rev-vdW-DF2 predicts that outdiffusion of oxygen at the Al3Ti(110) surface with Al termination (surface coverage of 10.0 O atoms per nm², 7 per supercell, most weakly adsorbed atom going from its most favorable site no deeper than 2.15 Å to its most favorable surface site, the rest left on the surface) (remark: not checked against measurements; the layer reconstructs the surface, and other reconstructions may be lower; metastable, as a structure with another adatom moved lies lower; rough, as the saddle is mainly a motion of other atoms) has a shift in activation energy due to zero-point vibrations of -0.01 eV and a ν0(300 °C) of 5e+12 s⁻¹. rev-vdW-DF2 predicts that S out-diffusion at the Ni/Si-terminated NiSi(111) surface (axes b < a < c, 1.3 S atoms/nm², from its most stable site up to 2.15 Å deep to that on the surface) (remark: not checked against measurements; a whole plane shifted sideways, so it may depend on the slab's size; metastable, as a structure with a displaced host atom lies over 1 eV lower; rough, as the saddle is mainly a motion of other atoms; the saddle leads to a state with a displaced host atom) has a shift in activation energy due to zero-point vibrations of -0.02 eV and a ν0(300 °C) of 7.2e+12 s⁻¹. rev-vdW-DF2 gives sulfur diffusion from below toward the Rh(111) surface (sulfur at 1.8 atoms per nm², moving from its lowest energy minimum at depths of 2.15 to 4.3 Å to its lowest at depths up to 2.15 Å) (remark: not checked against measurements; rough, as the saddle is mainly a motion of other atoms; the saddle leads to a state with a displaced host atom) a shift in activation energy due to zero-point vibrations of -0.04 eV and a ν0(300 °C) of 1.1e+13 s⁻¹.